First-principles data

## BaCoSi2O6 (P-421m)
r2SCAN+U results
crystal density: 4.06 g/cm^3

## RbInTeSe (Imm2)
r2SCAN+rVV10 results
crystal density: 4.99 g/cm^3
energy relative to competing phases: 56 meV per atom
cohesive energy of the solid: 3.12 eV atom⁻¹